* Al–O bond cleavage by H3PO4 in the aluminum silicate cluster model Al(OH)2(H2O)-OSi(OH)3 in aqueous solution, 1 M etchant, 3 more waters treated explicitly, bond from the metal to the incoming group forms first: ωB97M-V/SMD//B3LYP-D4 (remark: this method missed its lab check; includes the metal's uptake of water; the metal may hold too few waters; forms with a further bridge, which can be much lower, were left out) electronic energy of the third intermediate relative to the separated reactants, with the bond whole and a new group other than water on the metal -121.5 kJ mol⁻¹, electronic energy of the post-reaction complex with respect to the separated reactants -119.7 kJ mol⁻¹
* bond-breaking step Ir(CH2CHCH2)3* → Ir(CH2CHCH2)2(CH2CHCH)* + H* on oxygen-precovered iridium (111), 7.4 O nm⁻², surface cell area 1.61 nm²: harmonic transition-state theory on RPBE//rev-vdW-DF2 (remark: the barrier may be too low, as DFT didn't follow the whole path; any barrier to entering the layer is left out; may be too fast, as any rise to the separated fragments isn't counted) log10(reaction probability per collision from the gas) at 300 °C, site blocking by the layer ignored -15.8
* (101)-oriented alpha-cristobalite SiO2 with a silanol number of 4.9 OH/nm2 (all single silanols), reaction O-H* + SiCl4 + NH3 → O-SiCl3* + NH3·HCl (first ligand exchange), 1.63 nm² supercell: rev-vdW-DF2//r²SCAN+rVV10 (remark: r2SCAN+rVV10 missed its lab check on barriers) transition-state energy above the adsorbed reactants 0.39 eV, transition-state energy relative to the separated reactants -0.76 eV, ΔE‡_rev (adsorbed products → TS) 1.25 eV
* interstitial O near the interface of amorphous SiO2 on amorphous InGaZnO4, 3.7 Å into the amorphous InGaZnO4 from interface 1, bonded to 1 O at charge +2, bonded to 2 Ga + 1 In at charge -2: r2SCAN meta-GGA (remark: one site in one model; shallow levels aren't counted; includes a wider rearrangement of the stack; the defect moves or rebonds away from this site; its depth differs with its charge) stable charge state at the VBM of amorphous InGaZnO4 1 e, thermodynamically stable charge state for E_F at the a-InGaZnO4 CBM -2 e